First-principles data

Q: What does DFT (PBE) give for Ce2ZrO6 (Immm, no. 71) (+1.5% biaxial strain in the (100) plane, other dimensions held)?
A: The average nearest-neighbor distance is 2.288 angstrom, the min. Ce–1NN distance is 2.358 angstrom and the maximum distance from Ce to its first-shell neighbors is 2.412 angstrom.

Task: estimate the DFT (PBEsol) result for KTiOSe (Pmm2, no. 25).
Answer: mass density 3.264 g/cm^3, average nearest-neighbor distance 2.238 angstrom, unit-cell edge length a 3.494 angstrom, unit cell dimension b 4.247 angstrom, c-axis length 6.238 angstrom and mean distance between the potassium site and the 2 closest atoms 2.653 angstrom